Calculated properties

Calculations on Nb2Ta2C3 in R-3m with r²SCAN yield a bulk modulus of 288 GPa.
Calculations on SnNi9Sr2 in Cmmm with r²SCAN yield a bulk modulus of 121 GPa.
Calculations on RhBaAs2(061) surface in Cmcm with r2SCAN+rVV10 yield a surface energy of 0.83 J/m2.
With r²SCAN, we obtain for Pt2Ti in Immm a shear modulus of 82 GPa and a Young's modulus of 220 GPa.